Simulation summary

DFT-r2SCAN gives KZr2Ni2Bi3 (P3m1) a cell volume per atom of 25 Å3/atom.